Calculated properties

Within r2SCAN+rVV10 on rescaled rev-vdW-DF2 geometries, interstitial O in the Rh(100) subsurface (most stable subsurface site within 2.15 Å of the surface, 1.7 O per nm²) (remark: the same calculation in rev-vdW-DF2 missed its lab check on pure metals) is found to have a reaction energy for H₂O(g) → O(absorbed) + H₂(g) (negative if exothermic) of 2.57 eV and an energy relative to adsorbed O of 2.44 eV.

Within BEEF-vdW on rescaled rev-vdW-DF2 geometries, interstitial S in the Mo(111) subsurface (1.9 S/nm², most stable site at a depth of 2.15–4.3 Å) (remark: the same calculation in rev-vdW-DF2 missed its lab check on pure metals; metastable, as a structure with a displaced host atom lies over 1 eV lower) is found to have a reaction energy for H₂S(g) → S(absorbed) + H₂(g) (negative if exothermic) of 3.38 eV and an energy relative to adsorbed S of 5.96 eV.